Simulation summary

PET-MAD-S 1.6 (machine-learned potential) run on TlMgRhI₆ in P312 finished: bulk modulus = 13 GPa